Simulation summary

compound & space group & case & functional & lowest Γ-point phonon frequency excluding acoustic modes (imaginary reported as negative) [cm-1] \\
\hline
CaHg & Cmcm, No. 63 & - & MACE-MPA-0 (machine-learned potential) & 45.23 \\
Li4RaSb2 & R-3m & +1% biaxial strain in the (0001) plane & PET-MAD-S 1.6 (machine-learned potential) & 44.13 \\